tetragonal lithium lutetium oxide (LiLuO2) (space group I41/amd, #141)
functional: DFT (PBEsol)
formation energy from the elements: -3.01 eV/atom

monoclinic CaTiGe2O7 (space group C2, #5), (001) plane strained biaxially by +1%, remaining dimensions unchanged
functional: HSE06 hybrid DFT
calculated band gap: 4.89 eV